Q: What does PBE+D3(BJ) give for BaMg₂P₂ in No. 164?
A: The m_e* is 0.39 m0.

Q: What does revTPSS give for AlB₂N₂P in No. 119?
A: The calculated minimum direct band gap is 1.218 eV.